Computed values

K2AgVS4 (C2/c)
functional: DFT-r2SCAN
calculated widest gap near the Fermi level: 1.542 eV
calculated gap between filled and empty levels: 1.542 eV

Ga3Al3N5P (Cm), point defect O_N (site 1 of 5), 1/15 substitution
functional: DFT-r2SCAN
lattice constant a: 12.21 Å
lattice constant b: 3.265 Å
lattice constant c: 7.731 Å
mean distance from the doped site to its 4 nearest neighbours: 2.088 Å
change in volume per atom: 1.191 %

Ba2SrB2O6 (C2/m), (100) surface plane, 8.5 Å slab
functional: r2SCAN+D3(BJ)
ionization energy: 4.13 eV

Ti2V10Cr3Mo (Pmmm)
functional: DFT-PBEsol
volume: 13.1 Å³ per atom

Cr5Te4Se4 (C2/m), point defect Br_Te, 1/8 substitution
functional: DFT-r2SCAN
density of states within about 0.4 eV of the Fermi level: 0.262 states/eV per atom
spin polarisation near the Fermi level: 70.71 %
net spin moment of the cell: 29.24 μB
largest spin moment on one atom: 3.296 μB

Ca2LaTaO6 (C2/m), (010) surface plane, 5.9 Å slab
functional: DFT-r2SCAN
ionization energy: 5.27 eV

VPd6CuAu (Cm)
functional: DFT-PBEsol
density of states within about 0.4 eV of the Fermi level: 0.958 states/eV per atom
spin polarisation near the Fermi level: 13.69 %
largest spin moment on one atom: 0.442 μB
energy of mixing from VPd6Au2 and VPd6Cu2 in the C2/m structure: 3.299 meV/atom

Al5P4Sb (Cm), neutral Al vacancy (site 3 of 5), 50-atom cell
functional: r2SCAN+D3(BJ)-ATM
calculated widest gap near the Fermi level: 0.585 eV
calculated gap between filled and empty levels: 0.585 eV